Computed values

Mg2 N1 Sc6 (space group Fm-3m) | PBEsol (remark: without LO-TO splitting) | highest phonon wavenumber at q = 0 (without LO–TO splitting) 415 cm^-1
Ge2 Si3 (110) (space group C2/c), slab thickness 9.4 Å, H-passivated | TM | E_vac − E_VBM 4.78 eV
Cu2Sb-type manganese aluminum germanide (space group P4/nmm), gold substituting for germanium (Au_Ge), 1/8 substitution | PBEsol | density of states N(E) averaged over approximately EF ± 0.4 eV 0.438 states/eV per atom | electron spin polarization in an energy window around EF -20.02 % | total spin moment ms of the cell 14.89 μ_B | maximum atom-resolved spin moment 1.983 μ_B
HfVSi2O7 (space group C2) | r2SCAN | calculated widest band gap in the vicinity of the Fermi level 1.903 eV | calculated energy of the lowest unoccupied state relative to the highest occupied state 1.903 eV
Cu5 U1 (space group F-43m), neutral copper vacancy (V_Cu) (16-fold site), 24-atom host supercell | HSE06 | density of states N(E) averaged over approximately EF ± 0.4 eV 0.393 states/eV per atom | electron spin polarization in an energy window around EF 23.15 % | maximum atom-resolved spin moment 2.366 μ_B
Ta8Pt (space group Fmmm), Zr substituting for Ta (next to 8 Ta), 1 in 32 | r2SCAN | density of states N(E) averaged over approximately EF ± 0.4 eV 0.868 states/eV per atom
ZrMnZnCu3 (space group R3m) | HSEsol (remark: doubtful: it includes the strain energy of another functional's geometry) | ΔE_mix vs. F-43m ZrMnZn4 and F-43m ZrMnCu4 -53.19 meV per atom
Ga1 Hf1 Tl2 (space group Fmmm) | HSE06 | atomic volume 21.6 Å³ per atom
Al4 Mo2 Sc1 (101) (space group I4/mmm), film thickness 4.1 Å | SG4 | E_vac − EF 4.48 eV
BaZnGa (space group Pnma) | PBEsol | density of states N(E) averaged over approximately EF ± 0.4 eV 0.637 states/eV per atom | polycrystalline shear modulus in the Voigt-Reuss-Hill approximation 19.37 GPa | modulus of elasticity (Hill average) 49.38 GPa | Poisson's ratio (Hill) 0.275 | longitudinal sound speed in the polycrystalline material 3.169 km/s | transverse wave speed cT in a polycrystalline solid 1.766 km/s
Cu9 Ni1 Pt2 (space group Cmmm), neutral interstitial boron (B_i), 24-atom cell, chemical potentials of the pure elements | PET-OMat-S (machine-learned potential) | E_f 0.37 eV
Ti4SnPN2 (space group P-6m2), Nb substituting for Ti (site 2 of 2), 1 in 16 | PET-OMAD-S (machine-learned potential) | ΔE_sub 1.00 eV
Li2 O3 Ta1 (space group C2/m) | PBEsol | atomic volume 9.5 Å³ per atom
marrite (AgPbAsS3), (001) slab, film thickness 7.2 Å | HSE06 | mean nearest-neighbour (NN) spacing 2.400 Å | film thickness (nucleus to nucleus) 5.696 Å | smallest interatomic separation 2.219 Å
rock salt lead monoselenide (space group Fm-3m), calcium substituting for lead (Ca_Pb), 1/16 substitution | HISS+SOC | calculated widest band gap in the vicinity of the Fermi level 0.252 eV | calculated energy of the lowest unoccupied state relative to the highest occupied state 0.252 eV; vs measured: undoped PbSe (cubic, Fm-3m): band gap 0.28 eV
Hf1 Si1 Ti1 (010) (space group Pnma), film thickness 3.6 Å | r²SCAN+SOC | density of states N(E) averaged over approximately EF ± 0.2 eV 1.678 states/eV per atom
MgPd2Ag (space group P4/mmm), Li substituting for Pd, 1 in 16 | SevenNet-0 (machine-learned potential) | ΔE_sub -0.06 eV
Ga2S2Te (space group I41md), Ag substituting for Ga, 1 in 12 | HSE06 (remark: doubtful: it includes the strain energy of another functional's geometry) | ΔE_sub 2.46 eV
Mg3Y4Ir (space group P4/mmm), neutral Y vacancy (14-fold site), 32-atom cell | HSE03 | density of states N(E) averaged over approximately EF ± 0.4 eV 0.693 states/eV per atom
Au4 In1 (space group I4/m) | PBEsol (remark: without LO-TO splitting) | highest phonon wavenumber at q = 0 (without LO–TO splitting) 133 cm^-1
CsInVCl6 (space group P312) | WC (remark: not the ground state) | maximum atom-resolved spin moment 2.533 μ_B
Ga3Al2BAs6 (space group P1), Pb substituting for Al (site 1 of 2), 1 in 4 | HSE06 | calculated widest band gap in the vicinity of the Fermi level 0.441 eV | calculated energy of the lowest unoccupied state relative to the highest occupied state 0.000 eV
Rh2 Sn4 Zn1 (space group R-3m) | PET-OMat-S (machine-learned potential) | polycrystalline shear modulus in the Voigt-Reuss-Hill approximation 20.47 GPa | modulus of elasticity (Hill average) 56.76 GPa | C11 104.2 GPa | C12 75.38 GPa | C13 61.09 GPa | C33 147.7 GPa
Bi1 Ca2 Na3 O6 (space group Fddd) | DD-r²SCANH (remark: doubtful) | calculated widest band gap in the vicinity of the Fermi level 4.317 eV